DFT results

When the (110) facet of brüggenite (Ca(IO3)2·H2O) is calculated with DFT (r2SCAN), the surface energy is 0.41 J/m².